| formula | space group | case | functional | remark | result |
|---|---|---|---|---|---|
| LuCoGa5 | P4/mmm | at the r2SCAN equilibrium geometry | r²SCAN | - | ⟨vF⟩ 7.88 ×10⁵ m/s |
| RuCp2 adsorbed on bare amorphous InGaZnO4 | - | non-dissociative adsorption, θ = 0.86 nm⁻² | rev-vdW-DF2//r2SCAN+rVV10 | not checked against measurements; one small patch, and a learned potential made the glass; a bond of the surface opens | adsorption energy, defined as E(adsorbate/surface) − E(surface) − E(free adsorbate) -1.53 eV |
| product complex for the gas-phase silylation reaction SiH3N(CH3)2 + SiHCl3 → SiH3SiCl3 + HN(CH3)2 | - | calculated as a singlet | ωB97X-D3(BJ) | - | ΔS(298 K, 1 bar) relative to separated reactants -162.8 J/(mol K); sum of Hirshfeld atomic charges Σq over the fragment from reactant 1 -0.03 e |
| amorphous Al2O3 with 7.2 OH per 100 Å² of surface | - | H2 adsorbed on a full inhibitor layer of (dimethylamino)trimethylsilane (bound by SiMe3(NMe2) + H* → SiC3H9* + C2H7N; 2.7 per nm²), surface cell area 1.11 nm², p = 10 Pa | transition-state theory on ωB97M-V//r2SCAN+rVV10 | r2SCAN+rVV10 missed its lab check on layers' densities and losses; one patch of a glass that a learned potential made; the slab has a lower form | log10 of the equilibrium site occupancy (fraction of sites) by the intact molecule at 250 °C, neglecting reactions -7.0 |
| the reaction MoO(HCl)NCl3* → MoONCl3* + HCl* on Mo/N-terminated β-Mo2N(001) | - | - | harmonic transition-state theory on rev-vdW-DF2 | this method missed its lab check on barriers; a lower minimum than the products' lies just after the saddle; only an estimate, as no saddle converged | log10 kb (s⁻¹ per site, unit coverages) at 300 °C 9.2 |
| SiMe3(OMe) adsorbed on Si(100)-(2×1), with one OH and one H on each dimer, and every OH on the same side of the row | - | non-dissociative adsorption, θ = 0.85 nm⁻² | CCSD(T)-corrected RPA+rSE//r2SCAN+rVV10 | not checked against measurements | adsorption energy, defined as E(adsorbate/surface) − E(surface) − E(free adsorbate) -0.66 eV |
| polar Pca2₁ Hf0.5Zr0.5O2 containing Mg on 3.12% of cation sites together with compensating O-site vacancies on 1.56% of O sites | - | (111) film, +3% biaxial strain, Zr16Hf15MgO63 SQS cell, homogeneous polarization switching via Pbcm with O crossing the cation planes | r2SCAN+rVV10 | - | VTS per cation 34.14 Å3; calculated electronic band gap (at the transition state) 4.0 eV |
| gas-phase dissociative electron attachment e⁻ + ZnH(NHtBu) → Zn(NHtBu) + H⁻ | - | - | r2SCAN-D4//ωB97X-D3(BJ) | not checked against measurements | 0 K thermochemical limit for the reaction 2.72 eV |
| α-cristobalite SiO2(101) with 4.9 single silanols per nm² | - | surface O atom (bonded to Si, and to N of the adsorbate; 0.1 Å below the adsorbate-free surface's top heavy atom) beside reacted NH (turned into NH2 (with H from the slab, on O)), coverage 0.61 per nm² | r2SCAN ΔSCF on r2SCAN+rVV10 geometries | its lab check passed, but had no case like this; other products may be lower | O 1s XPS binding energy referred to the vacuum level of the surface before adsorption and calibrated to a single measured peak 538.79 eV; O 1s core-level shift with respect to the substrate line 0.82 eV; O 1s initial-state shift vs. the substrate line 0.74 eV; final-state contribution to the O 1s core-level shift relative to the substrate peak 0.08 eV |
| wurtzite aluminium nitride | - | W replacing Al | DD-RSH-CAM | - | nearest-neighbour W–N distance, charge state +3 1.86 Å; magnitude of the W displacement from its lattice site for defect charge +3 0.04 Å; nearest-neighbour W–N distance, charge state +2 1.89 Å; magnitude of the W displacement from its lattice site for defect charge +2 0.11 Å; nearest-neighbour W–N distance, charge state +1 1.97 Å; magnitude of the W displacement from its lattice site for defect charge +1 0.18 Å |
| Zn substituting for Ni at the (110) twin boundary in MnP-type NiSi | - | substituting for Ni 2.7 Å from the boundary plane, one solute atom per 0.68 nm² | r²SCAN | not checked against measurements | solute binding energy relative to a substitutional site in bulk NiSi, negative if bound -0.13 eV |
| clean Ru(0001) surface | - | - | RPBE on r2SCAN+rVV10 geometries | - | work function φ 4.9 eV |
| pair of neutral S and Cs atoms in vacuum | - | b = 0 trajectory on the lowest electronic state found, as a function of relative translational energy | scalar-relativistic ωB97M-V | not checked against measurements | distance of closest approach r0 at E = 1 eV 2.029 Å; distance of closest approach r0 at E = 3 eV 1.916 Å; distance of closest approach r0 at E = 10 eV 1.697 Å; distance of closest approach r0 at E = 30 eV 1.443 Å; distance of closest approach r0 at E = 100 eV 1.142 Å; distance of closest approach r0 at E = 300 eV 0.847 Å |
| cobalt monoaluminide (CoAl) | Pm-3m | interstitial O diffusion, highest saddle point along the three-dimensional migration path, O adjacent to 2 Al and 4 Co | r²SCAN | run without spin, though r2SCAN would give the crystal moments | ħω of O (softer of two modes perpendicular to the path, fixed host) 33 meV; energy ħω of the higher of the two O modes transverse to the diffusion path (frozen lattice) 104 meV |
| anatase TiO2(101) after O-to-F exchange of 3.4 O atoms/nm² (2 F per O removed), starting from the clean surface | - | surface area of 1.16 nm² per cell | HSE06//r2SCAN+rVV10 | - | change in vacuum level on surface modification, aligned to the potential in the slab interior 1.45 eV |
| HfI4 adsorption complex on fully NH-terminated TiN(111), the NH sitting in the following N layer positions | - | non-dissociative adsorption, θ = 1.08 nm⁻² | vdW-DF2 | an idealized termination | length of the shortest adsorbate-to-surface Hf-N bond 2.30 Å |